H-terminated Ge(110) (one H per top Ge atom) with 0.7 HF per nm² adsorbed (1.36 nm² surface cell) was studied in r²SCAN+rVV10 (remark: a rebuilt layer, which a real surface needn't reach; from a provisional projection), where its mean F-Ge ICOHP (added F bonded to 1 Ge) equals -6.60 eV and its mean F-Ge bond order ICOBI (added F bonded to 1 Ge) equals 0.63.